In the lab, Cu3P (P63cm) shows a density of 7.147 g/cm³. We ran r2SCAN on Cu3P [P6322, No. 182] and found that its density is 6.624 g/cm³, its mean distance to the nearest neighbour is 2.289 Å, its lattice constant a is 5.398 Å, its lattice constant c is 4.402 Å and its mean distance from the P site to its 6 nearest neighbours is 2.289 Å.